First-principles data

We ran r2SCAN+rVV10 on cubic NbNi₄Cu₄InGa₆ (space group No. 215) and found that its rigidity modulus is 40 GPa and its Young's modulus E is 110 GPa.
When MnNi3Pt4 (space group I4/mmm) is calculated with r²SCAN, the largest atomic magnetic moment is 3.92 Bohr magnetons, the saturation magnetisation μ_0M_s is 0.86 T, the absolute spin polarisation at the Fermi level is 51 % and the FM stabilisation energy against the most favourable competing order is 15 meV per magnetic atom.
We ran HSE06 on Li8Sr8Mg2Ga8Al13SiN31 (space group P1) and found that its calculated lowest direct bandgap is 3.30 eV and its calculated energy gap including spin-orbit interaction is 3.28 eV.
When monoclinic TiVMoN₃ (space group No. 11) is calculated with r²SCAN, the total magnetic moment per atom is 0.00 μB per atom.
We ran r²SCAN on orthorhombic Pd₄ZnAs (space group No. 62) and found that its total magnetic moment per atom is 0.00 μB per atom.
When tetragonal Bi₂O₂Te (space group No. 139) is calculated with r2SCAN+D4, the total magnetic moment per atom is 0.00 μB per atom.
When triclinic La₄Ti₂₆N₃₉ (space group No. 2) is calculated with r²SCAN, the E_form is -1.66 eV atom⁻¹.
We ran HSE06+D3 on triclinic WBS₄ (space group No. 1) and found that its calculated lowest direct bandgap is 1.85 eV, its calculated energy gap including spin-orbit interaction is 1.78 eV, its mass density is 4.57 g/cm³ and its energy relative to competing phases is 31 meV atom⁻¹.